Computed values

[RPBE] Σ59 (553)[1-10] symmetric tilt grain boundary in fcc Cu, laterally clamped tension normal to the boundary at 0 K, bicrystal with 50 sites, least width 2.5 Å, boundary spacing 12 Å, 450 eV energy cutoff, clean bicrystal length as gauge length, tension counted positive (remark: not fully relaxed): normal component of stress at 10.5% extension = 6.8 GPa, normal component of stress at 12% extension = 6.5 GPa